First-principles data

a Si dangling bond (backed by two Si and one O) with added OH near the interface of HfO2 on Si(001) (0.5 Å into the Si from interface 1, the upper (001) face of Si against HfO2) was studied in DFT (r2SCAN) (remark: one site in one model; the site was built around H, so may be tight; a lower structure may be missing; not checked against measurements), where its passivation reaction energy (negative if exothermic) exchanging atoms with O2 molecules and H2 molecules (Fermi level at mid-gap of Si) equals -4.85 eV and its passivation reaction energy (negative if exothermic) from H2O, releasing 1/2 H2 (Fermi level at mid-gap of Si) equals -2.36 eV. Within HISS, a Ge dangling bond (backed by two Ge and one O) with added OH near the interface of Al2O3 on Ge(001) (0.8 Å into the Ge from interface 1, the upper (001) face of Ge against Al2O3) (remark: one site in one model; the site was built around H, so may be tight; a lower structure may be missing; the passivant also bonds to other atoms; not checked against measurements) is found to have a passivation reaction energy (negative if exothermic) exchanging atoms with O2 molecules and H2 molecules (Fermi level at mid-gap of Ge) of -3.86 eV and a passivation reaction energy (negative if exothermic) from H2O, releasing 1/2 H2 (Fermi level at mid-gap of Ge) of -1.10 eV. Within HISS, a Ge dangling bond (backed by two Ge and one O) with added OH near the interface of HfO2 on Ge(001) (0.3 Å from the bottom HfO2/Ge(001) interface (interface 2), on the Ge side) (remark: one site in one model; the site was built around H, so may be tight; a lower structure may be missing; the passivant also bonds to other atoms; includes a wider rearrangement of the stack; not checked against measurements) is found to have a passivation reaction energy (negative if exothermic) exchanging atoms with O2 molecules and H2 molecules (Fermi level at mid-gap of Ge) of -3.67 eV and a passivation reaction energy (negative if exothermic) from H2O, releasing 1/2 H2 (Fermi level at mid-gap of Ge) of -0.91 eV. a Si dangling bond (backed by one Ge, one O and one Si) with added OH near the interface of HfO2/SiO2 on Si0.5Ge0.5(001) strained to Si (0.6 Å below interface 1 on the Si0.5Ge0.5 side, top SiO2/Si0.5Ge0.5(001) interface) was studied in DFT (r2SCAN) (remark: one site in one model; the site was built around H, so may be tight; a lower structure may be missing; not checked against measurements), where its passivation reaction energy (negative if exothermic) exchanging atoms with O2 molecules and H2 molecules (Fermi level at mid-gap of Si0.5Ge0.5) equals -4.52 eV and its passivation reaction energy (negative if exothermic) from H2O, releasing 1/2 H2 (Fermi level at mid-gap of Si0.5Ge0.5) equals -2.04 eV. a Si dangling bond (backed by three Si) with added OH near the interface of nitrided SiO2 on Si(001) (Si side of interface 1, d = 1.4 Å) was studied in DFT (r2SCAN) (remark: one site in one model; the site was built around H, so may be tight; a lower structure may be missing; not checked against measurements), where its passivation reaction energy (negative if exothermic) exchanging atoms with O2 molecules and H2 molecules (Fermi level at mid-gap of Si) equals -4.26 eV and its passivation reaction energy (negative if exothermic) from H2O, releasing 1/2 H2 (Fermi level at mid-gap of Si) equals -1.78 eV. Within hybrid DFT (HSE06), a Si dangling bond (backed by one Ge, one O and one Si) with added OH near the interface of HfO2/SiO2 on Si0.75Ge0.25(001) strained to Si (0.6 Å into the Si0.75Ge0.25 from interface 1, the upper (001) face of Si0.75Ge0.25 against SiO2) (remark: one site in one model; the site was built around H, so may be tight; a lower structure may be missing; not checked against measurements) is found to have a passivation reaction energy (negative if exothermic) exchanging atoms with O2 molecules and H2 molecules (Fermi level at mid-gap of Si0.75Ge0.25) of -4.42 eV and a passivation reaction energy (negative if exothermic) from H2O, releasing 1/2 H2 (Fermi level at mid-gap of Si0.75Ge0.25) of -1.80 eV. Within hybrid DFT (HSE06), a C dangling bond (backed by three Si) with added OH near the interface of SiO2 on the polar faces of 4H-SiC (1.0 Å into the 4H-SiC from interface 2, the C face, (000-1), of 4H-SiC against SiO2) (remark: one site in one model; the site was built around H, so may be tight; a lower structure may be missing; not checked against measurements) is found to have a passivation reaction energy (negative if exothermic) exchanging atoms with O2 molecules and H2 molecules (Fermi level at mid-gap of 4H-SiC) of -2.61 eV and a passivation reaction energy (negative if exothermic) from H2O, releasing 1/2 H2 (Fermi level at mid-gap of 4H-SiC) of 0.00 eV. A Si dangling bond (backed by two Si and one Ge, a model of the Pb1 centre) with added OH near the interface of SiO2 on Si0.75Ge0.25(001) strained to Si (1.0 Å into the Si0.75Ge0.25 from interface 1) was studied in HISS (remark: one site in one model; the site was built around H, so may be tight; a lower structure may be missing; not checked against measurements), where its passivation reaction energy (negative if exothermic) exchanging atoms with O2 molecules and H2 molecules (Fermi level at mid-gap of Si0.75Ge0.25) equals -4.04 eV and its passivation reaction energy (negative if exothermic) from H2O, releasing 1/2 H2 (Fermi level at mid-gap of Si0.75Ge0.25) equals -1.28 eV. a Ga dangling bond (backed by three As) with added OH near the interface of Al2O3 on In0.5Ga0.5As(110) (0.8 Å deep in In0.5Ga0.5As from interface 2, the bottom (110) face of In0.5Ga0.5As in contact with Al2O3) was studied in DFT (r2SCAN) (remark: one site in one model; the site was built around H, so may be tight; a lower structure may be missing; the passivant also bonds to other atoms; includes a wider rearrangement of the stack; not checked against measurements), where its passivation reaction energy (negative if exothermic) exchanging atoms with O2 molecules and H2 molecules (Fermi level at mid-gap of In0.5Ga0.5As) equals -4.12 eV and its passivation reaction energy (negative if exothermic) from H2O, releasing 1/2 H2 (Fermi level at mid-gap of In0.5Ga0.5As) equals -1.64 eV. a Si dangling bond (backed by two N and one O) with added OH near the interface of Si4O5N2 on Si(001) (distance from interface 1 into the amorphous Si4O5N2: 1.9 Å) was studied in hybrid DFT (HSE06) (remark: one site in one model; the site was built around H, so may be tight; a lower structure may be missing; not checked against measurements), where its passivation reaction energy (negative if exothermic) exchanging atoms with O2 molecules and H2 molecules (Fermi level at mid-gap of Si) equals -4.62 eV and its passivation reaction energy (negative if exothermic) from H2O, releasing 1/2 H2 (Fermi level at mid-gap of Si) equals -2.01 eV.